At the r2SCAN+rVV10 level, tetrakis(ethylmethylamido)hafnium adsorbed on a full inhibitor layer of bis(dimethylamino)dimethylsilane (bound by SiMe2(NMe2)2 → SiC6H17N2* + ½ H2; 1.9 per nm²) on bare Ru(0001) slab (simulation cell cross-section 1.57 nm²) (remark: not checked against measurements) shows an adsorption energy for molecular (undissociated) adsorption, negative if favorable of -0.83 eV.
According to LAK on r2SCAN geometries, an O atom (bonded to 3 In and 1 Zn at 1.92 to 2.23 Å) in amorphous In-Ga-Zn oxide (In:Ga:Zn = 5:1:3) (defect-free, quenched sample 2) (remark: such values missed their lab check; a learned potential made the glass) has a ¹⁷O QCC (C_Q) of 0.80 MHz.
According to r2SCAN meta-GGA, Os on Hf's site in monoclinic HfO2 [P21/c] (net spin 2 μB at charge +2 and 3 μB at charge +1) (remark: a lower electronic state was found; the carrier changes its orbital on the way; from an extrapolated curve; such barriers missed their lab check, and real ones can be far lower) has a classical electron trapping barrier from configuration-coordinate potential energy curves, defect charge +2 before capture of 1.39 eV.
According to HSE06 + transition-state theory with a kT/h prefactor, a Si dangling bond (backed by three Si, a model of the Pb1 centre) near the interface of SiO2 on Si(001) (0.6 Å into the Si from interface 2, total charge +1, reaction: Si-H → bare Si + H in a nearby bond) (remark: one path at one site in one model; this method missed its lab check) has a decadic logarithm of the ZPVE-corrected rate constant of the reverse reaction in s⁻¹ at 125 °C of 5.1 and a decadic logarithm of the ZPVE-corrected rate constant of the reverse reaction in s⁻¹ at 400 °C of 8.5.
According to r2SCAN+rVV10 on rescaled rev-vdW-DF2 geometries, C in place of one Ti atom in the top plane of the Ti(0001) surface (C relaxes off the site) (remark: the same calculation in rev-vdW-DF2 missed its lab check on pure metals; magnetic, but relaxed without spin; a whole plane shifted sideways, so it may depend on the slab's size) has a substitution energy E_subst with CH4 gas minus 2 H2 as the C source and solid Ti as the Ti sink of 0.96 eV.
At the optB88-vdW//r2SCAN+rVV10 level, the reaction [C4H9S]* + HfCl4 → Cl* + [C4H9S]HfCl3 at a full inhibitor layer of butanethiol (bound by BuSH → C4H9S* + ½ H2; 6.1 per nm²), less one molecule per cell, on bare Cu(111) (1.48 nm² cell) (remark: not checked against measurements; from a constrained structure, not a true saddle; the products lie above the transition state; the top may be a constrained point on the way into the layer) shows an E_TS relative to the separated reactants of 0.31 eV.
At the optB88-vdW on rev-vdW-DF2 geometries level, an ordered monolayer of the alcohol C4H10O (R-OH → RO* + H*, R = butyl, H* on a surface anion) on bare α-Al2O3(0001) (3.41 molecules per nm², 2 per cell) (remark: this kind of calculation missed its lab check; such changes were mostly too negative; protons moved, so the layer isn't quite the equation's product; a surface atom has sunk, which raises the work function, and another form may be as low) shows a work function change upon coating (vacuum level shift, no band bending) of -0.34 eV.
At the r2SCAN meta-GGA level, oxygen interstitial (O_i) in amorphous In-Zn oxide with In:Zn = 1:3 (charge -1, with O bonded to Zn at 1.97 Å, Zn at 2.00 Å, Zn at 2.03 Å, In at 2.20 Å) (remark: a learned potential made the glass) shows an AIM charge q(O) of that atom of -1.19 e.
At the r2SCAN meta-GGA level, the hcp Ru(0001)/Os2Al3-type Ru2Al3(110) interface (stack given from the bottom upwards, 15:3 matched surface cells, coherency strain up to 1.8%, azimuthal misorientation 25° between successive crystals' close-packed rows) (remark: this method missed its lab check; an idealized interface) shows a W_a for Ru2Al3 over Ru of 4.06 J/m^2.
According to r2SCAN meta-GGA, Ge substituting for N at a prismatic stacking fault (PSF) on (11-20) in aluminium nitride [P6_3mc] (fault vector 1/2[1-101], defect charge q = -1) has a QTAIM charge of Ge in the site adjacent to the fault plane of -2.80 e, a shortest interatomic distance from Ge at the site adjacent to the fault plane (closest site) of 2.214 angstrom, a net atomic charge of Ge from Bader analysis, far from the fault of -2.83 e and a Ge nearest-neighbour distance far from the fault plane of 2.203 angstrom.
According to HSE06 ΔSCF on r2SCAN+rVV10 geometries, a surface Zr atom (bonded to 6 O, and to F of the adsorbate; 0.9 Å below the adsorbate-free surface's top heavy atom; one of 3 alike) beside reacted WF6 (split into F5W (on O and Zr) and F (on Zr)) on clean monoclinic ZrO2(-111) slab (surface concentration Γ = 0.75 nm⁻²) (remark: its lab check passed, but had no case like this; other products may be lower; less sure for a transition metal in a compound) has a ΔE_B(Zr 3d5/2) relative to the substrate line of 0.30 eV.
At the transition-state theory on HSE06-D3(BJ)//r2SCAN+rVV10 level, tricarbonyl(trimethylenemethane)ruthenium adsorbed on a full inhibitor layer of acetylacetone (enol) (bound by Hacac + OH* → C5H7O2* + H2O; 2.0 per nm²), less one molecule per cell, on OH-terminated amorphous TiO2 (4.1 OH nm⁻²) (1.46 nm² supercell, gas pressure 10 Pa) (remark: not checked against measurements; one patch of a glass that a learned potential made; with estimated vibrations) shows a log10 of the equilibrium site occupancy (fraction of sites) by the intact molecule at 250 °C, neglecting reactions of -6.0.
According to a collision-limit estimate on r2SCAN-D4//PBE0-D3(BJ), the gas-phase reaction Mg(SiH3)2 → Mg(SiH3) + SiH3 (remark: not checked against measurements) has a log10(k∞,max/s⁻¹) at 200 °C of -7.6, a log10(k∞,max/s⁻¹) at 300 °C of -3.2 and a log10(k∞,max/s⁻¹) at 400 °C of -0.2.
At the RPBE//rev-vdW-DF2 level, the formation of B* and O* from BO* on the Ru/Si-terminated (110) slab of RuSi in its CsCl-type phase (remark: not checked against measurements) shows a ΔE_r (each adsorbed species calculated separately) of 1.69 eV.
According to r2SCAN-D4//ωB97X-D3(BJ), the splitting of a free CH2Br2 molecule into neutral CH2Br and Br fragments (remark: not checked against measurements) has a bond cleavage energy at 0 K of 2.62 eV.
According to harmonic transition-state theory on rev-vdW-DF2, the reaction AlCpI2* → AlCpI* + I* on Al-terminated γ-TiAl(110) (remark: this method missed its lab check on barriers; the barrier may be too low, as DFT didn't follow the whole path) has a log10 of the forward rate constant in s⁻¹ at 200 °C of 4.7, a log10 of the forward rate constant in s⁻¹ at 300 °C of 6.2, a log10 of the forward rate constant in s⁻¹ at 400 °C of 7.2, a base-10 logarithm of the per-site reverse rate constant in s⁻¹ at 300 °C and unit coverages of 3.6 and a log10 of the reactive sticking probability at 300 °C of 0.0.